DFT results

Formula  Symmetry  Method  Remark  Total magnetic moment per atom [μB per atom]
Te₂Se  No. 186  r2SCAN+D4  -  0.00
TmYPd  Pnma  r2SCAN  4f moments left out  0.00
KSrFe₄As₄  No. 123  r2SCAN  -  0.00
Cu₂GaBSe₄  No. 82  r2SCAN  -  0.00
ordered Mg₀.₁₂₅Cd₀.₈₇₅In₂Br₄  No. 12  HSEsol  -  0.00
Mn3O2F4  P42/mnm  r2SCAN+U  -  0.00
BiZrO₃F  No. 2  r2SCAN+rVV10  -  0.00
CdAs₂  No. 98  HSE06  -  0.00